First-principles data

Task: estimate the rev-vdW-DF2 result for the transition state for H penetration into the Si-terminated ZrSi2(021) surface (axes c < a < b, 1.6 H atoms/nm², between its most stable site up to 2.58 Å deep and that 2.58 to 5.16 Å deep).
Answer: ν_⊥(H) (lower of two modes perpendicular to the path, fixed host) 961 1/cm and H local vibrational mode (LVM) frequency, higher of two normal to the migration path, host frozen 1463 1/cm